First-principles data

With PBEsol, we obtain for a (001) thin film of CsAgCl2 (ca. 11 Å thick, outermost silver exchanged for sodium) an electron affinity (EA) of 2.18 eV.